First-principles data

Crystal  Space group  Case  Theory  Remark  Result
SnHgCu₂Te₄  No. 121  +0.75% equibiaxial strain in (001)  r2SCAN meta-GGA  -  wavenumber of the lowest-lying optical phonon at the Brillouin zone centre (negative if imaginary) 36.36 cm⁻¹
AgRb₃I₄  No. 65  constrained to the Rb₃InI₄ lattice  r2SCAN meta-GGA  -  wavenumber of the lowest-lying optical phonon at the Brillouin zone centre (negative if imaginary) -35.67 cm⁻¹; relative permittivity εr (electronic contribution, averaged over directions) 2.926; directionally averaged long-wavelength refractive index 1.710
Mg₅Cd₂S₇  No. 160  -  DFT (PBEsol)  -  wavenumber of the lowest-lying optical phonon at the Brillouin zone centre (negative if imaginary) 26.09 cm⁻¹; relative permittivity εr (electronic contribution, averaged over directions) 4.662; directionally averaged long-wavelength refractive index 2.159; birefringence n∥ − n⊥ relative to the optic axis -0.020
As2Se3  C2/m  +1.5% uniaxial strain along [100]  HSE06+D3(BJ)  -  wavenumber of the lowest-lying optical phonon at the Brillouin zone centre (negative if imaginary) 53.31 cm⁻¹
In3Al2P3As2  R3m  at 1.5 GPa  r2SCAN meta-GGA  -  wavenumber of the lowest-lying optical phonon at the Brillouin zone centre (negative if imaginary) 37.93 cm⁻¹
Ga₂Na₂SSe₃  No. 5  -  HSE06 hybrid DFT  -  wavenumber of the lowest-lying optical phonon at the Brillouin zone centre (negative if imaginary) 62.95 cm⁻¹
ZnLa₂Ca  No. 123  +0.8% equibiaxial strain in (100)  DFT (PBEsol)  -  wavenumber of the lowest-lying optical phonon at the Brillouin zone centre (negative if imaginary) 74.14 cm⁻¹
Ga₄Ta₄Sc₃Hf  No. 107  -3% [100] uniaxial strain  SevenNet-0 (machine-learned potential)  -  wavenumber of the lowest-lying optical phonon at the Brillouin zone centre (negative if imaginary) 20.79 cm⁻¹
Y₂Sb  No. 129  -  SevenNet-l3i5 (machine-learned potential)  -  wavenumber of the lowest-lying optical phonon at the Brillouin zone centre (negative if imaginary) 55.84 cm⁻¹
CuAu-type copper indium sulfide  -  -1% equibiaxial strain in (001)  BEEF-vdW  -  wavenumber of the lowest-lying optical phonon at the Brillouin zone centre (negative if imaginary) 62.08 cm⁻¹
Sn2PbGeSe8  P2/m  +3% shear strain between [100] and [010]  rVV10  -  wavenumber of the lowest-lying optical phonon at the Brillouin zone centre (negative if imaginary) -45.43 cm⁻¹
In₃IrLa₄  No. 25  -  MACE-MPA-0 (machine-learned potential)  doubtful: it relaxed to a cell whose proportions differ from the given one's by over 8%  wavenumber of the lowest-lying optical phonon at the Brillouin zone centre (negative if imaginary) 12.68 cm⁻¹
Zn₂RbCsP₂  No. 164  -  PET-OMat-S (machine-learned potential)  -  wavenumber of the lowest-lying optical phonon at the Brillouin zone centre (negative if imaginary) 39.12 cm⁻¹
AlCuCsF₆  No. 5  constrained to the CsAgAlF₆ lattice  HSE06 hybrid DFT  -  wavenumber of the lowest-lying optical phonon at the Brillouin zone centre (negative if imaginary) 47.78 cm⁻¹
stannite CdCu₂SiTe₄  No. 121  +0.5% equibiaxial strain in (001)  B3LYP+SOC  -  wavenumber of the lowest-lying optical phonon at the Brillouin zone centre (negative if imaginary) 48.13 cm⁻¹
HfMgSiO₅  No. 15  -  SevenNet-0+D3(BJ) (machine-learned potential)  -  wavenumber of the lowest-lying optical phonon at the Brillouin zone centre (negative if imaginary) -157.2 cm⁻¹
PtTa₃N  No. 221  constrained to the V₃PtN lattice  HSE06 hybrid DFT  -  wavenumber of the lowest-lying optical phonon at the Brillouin zone centre (negative if imaginary) 159.9 cm⁻¹
LuYPAsO₈  No. 119  -  r2SCAN meta-GGA  -  wavenumber of the lowest-lying optical phonon at the Brillouin zone centre (negative if imaginary) 104.0 cm⁻¹; relative permittivity εr (electronic contribution, averaged over directions) 3.262; directionally averaged long-wavelength refractive index 1.806; birefringence n∥ − n⊥ relative to the optic axis 0.102
AlCd₂NaS₄  No. 121  -  MACE-MPA-0 (machine-learned potential)  -  wavenumber of the lowest-lying optical phonon at the Brillouin zone centre (negative if imaginary) 52.93 cm⁻¹
ZrY₂N₃  No. 164  at 4 GPa  r2SCAN meta-GGA  -  wavenumber of the lowest-lying optical phonon at the Brillouin zone centre (negative if imaginary) 136.5 cm⁻¹
Zn₂GeTe₄  No. 121  -  DFT (PBEsol)  -  wavenumber of the lowest-lying optical phonon at the Brillouin zone centre (negative if imaginary) 53.66 cm⁻¹
TiMg₆O₈  No. 225  -1.5% [001] uniaxial strain  DFT (PBEsol)  -  wavenumber of the lowest-lying optical phonon at the Brillouin zone centre (negative if imaginary) 189.9 cm⁻¹
Bi₂Sr₂O₇  No. 74  -  MACE-MPA-0 (machine-learned potential)  -  wavenumber of the lowest-lying optical phonon at the Brillouin zone centre (negative if imaginary) 48.19 cm⁻¹
TiRhCu  I4mm  -  DFT (PBEsol)  -  wavenumber of the lowest-lying optical phonon at the Brillouin zone centre (negative if imaginary) 178.2 cm⁻¹
Al₃AuFeMn  No. 139  -  PET-OMat-S (machine-learned potential)  doubtful: it relaxed to a cell whose proportions differ from the given one's by over 8%  wavenumber of the lowest-lying optical phonon at the Brillouin zone centre (negative if imaginary) -43.39 cm⁻¹
PbK₂STe  No. 11  strained +1.2% in shear between [100] and [010]  r2SCAN meta-GGA  -  wavenumber of the lowest-lying optical phonon at the Brillouin zone centre (negative if imaginary) 35.62 cm⁻¹; relative permittivity εr (electronic contribution, averaged over directions) 5.010; directionally averaged long-wavelength refractive index 2.238
Al₃In₂As₃P₂  No. 44  -  r2SCAN meta-GGA  -  wavenumber of the lowest-lying optical phonon at the Brillouin zone centre (negative if imaginary) 56.40 cm⁻¹; mean κ_lat (T = 300 K) 21.70 W/m-K; average lattice thermal conductivity of the isotopically pure crystal at 300 K 21.73 W/m-K
CuAlTi₂  No. 123  -  MACE-MPA-0 (machine-learned potential)  -  wavenumber of the lowest-lying optical phonon at the Brillouin zone centre (negative if imaginary) 151.5 cm⁻¹
Ba₂AlTaO₆ (barium aluminum tantalate)  No. 225  at 2 GPa  r2SCAN meta-GGA  -  wavenumber of the lowest-lying optical phonon at the Brillouin zone centre (negative if imaginary) 143.2 cm⁻¹; relative permittivity εr (electronic contribution, averaged over directions) 4.319; directionally averaged long-wavelength refractive index 2.078; birefringence n∥ − n⊥ relative to the optic axis 0.000
InTi₂C MAX phase  -  -1.5% [0001] uniaxial strain  PET-OMat-S (machine-learned potential)  -  wavenumber of the lowest-lying optical phonon at the Brillouin zone centre (negative if imaginary) 66.93 cm⁻¹
Zn₂Cd₂MgTe₅  No. 160  -  HSE06 hybrid DFT  -  wavenumber of the lowest-lying optical phonon at the Brillouin zone centre (negative if imaginary) 23.74 cm⁻¹
AlAsSnSe  No. 156  -  rVV10  -  wavenumber of the lowest-lying optical phonon at the Brillouin zone centre (negative if imaginary) 51.90 cm⁻¹